First-principles data

| Compound | Space group | Theory | Result |
|---|---|---|---|
| Ta2Zn3Al | P6_3/mmc, hexagonal | r²SCAN | cell volume per atom 14.7 Å3/atom |
| Ca2Cu2Sn | Immm, orthorhombic | r²SCAN | CIELAB lightness L* 82; CIELAB a* 0.00; yellowness (b*) 9; chroma (C*ab) 9 |
| K2ErPuTe4 | P2/m, monoclinic | r2SCAN+rVV10 shifted to the HSE06 gap | long-wavelength limit of the optical refractive index n∞ 2.42; electronic dielectric constant 5.84; index of refraction n for 589 nm light 2.69; long-wavelength birefringence 0.210; birefringence at 589 nm 0.397; photon energy at which the direct absorption coefficient reaches 1 μm⁻¹ 2.12 eV |
| Sr2ZnSnS5 | Cmc2_1, orthorhombic | r²SCAN | C11 113 GPa; C12 28.9 GPa; C13 26.7 GPa; C22 75.9 GPa; C23 42.9 GPa; C33 51.5 GPa |